DFT results

Task: estimate the r2SCAN result for La6Ir3Sn in No. 11.
Answer: elastic constant (C11) 67.2 GPa, elastic constant (C12) 46.6 GPa, elastic constant (C13) 46.0 GPa, elastic constant (C22) 95.7 GPa, elastic constant (C23) 52.8 GPa and elastic constant (C33) 78.2 GPa

Q: What does r2SCAN+rVV10 give for HfS2 in R-3m?
A: The elastic constant (C11) is 149 GPa, the elastic constant (C12) is 28.6 GPa, the elastic constant (C13) is 9.3 GPa, the elastic constant (C33) is 33.4 GPa, the elastic constant (C44) is 4.6 GPa and the elastic constant (C14) is -1.3 GPa.

Q: What does r2SCAN+U give for Nb9WO25 in No. 5?
A: The elastic constant (C44) is 49.2 GPa, the elastic constant (C55) is 83.9 GPa, the elastic constant (C66) is 49.9 GPa, the elastic constant (C15) is 48.4 GPa, the elastic constant (C25) is 0.2 GPa and the elastic constant (C35) is -49.1 GPa.

Q: What does r2SCAN give for Cs2NaAuF6 in I4/mmm?
A: The elastic constant (C11) is 58.5 GPa, the elastic constant (C12) is 25.1 GPa, the elastic constant (C13) is 16.7 GPa, the elastic constant (C33) is 48.8 GPa, the elastic constant (C44) is 14.2 GPa and the elastic constant (C66) is 22.2 GPa.

Q: What does r2SCAN give for strontium tellurate in No. 88?
A: The elastic constant (C16) is -16.0 GPa.

Q: What does r2SCAN give for Ag5Al6 in No. 12?
A: The elastic constant (C44) is 43.9 GPa, the elastic constant (C55) is 40.2 GPa, the elastic constant (C66) is 43.0 GPa, the elastic constant (C15) is 0.5 GPa, the elastic constant (C25) is 0.5 GPa and the elastic constant (C35) is 3.1 GPa.

Q: What does r2SCAN give for Pb2CdUO6 in No. 14?
A: The elastic constant (C44) is 43.2 GPa, the elastic constant (C55) is 36.0 GPa, the elastic constant (C66) is 32.2 GPa, the elastic constant (C15) is 14.3 GPa, the elastic constant (C25) is 11.1 GPa and the elastic constant (C35) is 15.3 GPa.

Task: estimate the r2SCAN result for thortveitite-type scandium pyrosilicate.
Answer: elastic constant (C44) 102 GPa, elastic constant (C55) 92.5 GPa, elastic constant (C66) 65.6 GPa, elastic constant (C15) -4.7 GPa, elastic constant (C25) 32.8 GPa and elastic constant (C35) 12.5 GPa

Task: estimate the r2SCAN result for Ba2PtAu3 in No. 25.
Answer: elastic constant (C11) 61.1 GPa, elastic constant (C12) 33.8 GPa, elastic constant (C13) 35.1 GPa, elastic constant (C22) 101 GPa, elastic constant (C23) 77.7 GPa and elastic constant (C33) 99.8 GPa

Task: estimate the r2SCAN result for BaHf4N6 in No. 63.
Answer: elastic constant (C11) 423 GPa, elastic constant (C12) 83.6 GPa, elastic constant (C13) 106 GPa, elastic constant (C22) 381 GPa, elastic constant (C23) 129 GPa and elastic constant (C33) 299 GPa

Q: What does r2SCAN give for CuAuF6 in No. 148?
A: The elastic constant (C15) is -8.2 GPa.

Q: What does r2SCAN+U give for VO2 in Pbca?
A: The elastic constant (C44) is 116 GPa, the elastic constant (C55) is 97.9 GPa and the elastic constant (C66) is 124 GPa.

Q: What does r2SCAN give for Sc5Bi3 in Pnma?
A: The elastic constant (C44) is 32.7 GPa, the elastic constant (C55) is 36.6 GPa and the elastic constant (C66) is 38.1 GPa.

Task: estimate the r2SCAN result for Rh6Zn5In in Immm.
Answer: elastic constant (C44) 108 GPa, elastic constant (C55) 55.4 GPa and elastic constant (C66) 108 GPa

Q: What does r2SCAN give for Fe2PdPt in No. 123?
A: The elastic constant (C11) is 260 GPa, the elastic constant (C12) is 181 GPa, the elastic constant (C13) is 153 GPa, the elastic constant (C33) is 295 GPa, the elastic constant (C44) is 99.7 GPa and the elastic constant (C66) is 130 GPa.

Q: What does r2SCAN give for CrV3S6 in No. 2?
A: The elastic constant (C24) is -3.4 GPa, the elastic constant (C25) is -6.7 GPa, the elastic constant (C26) is -0.7 GPa, the elastic constant (C34) is -2.1 GPa, the elastic constant (C35) is -3.6 GPa and the elastic constant (C36) is -2.5 GPa.